Computed values

With r2SCAN's bands fitted to HSE06's (with spin-orbit coupling), we obtain for orthorhombic SnCdLi₂S₄ (Pmn2₁) a band gap used in the calculation (HSE06 with spin-orbit coupling) of 3.05 eV.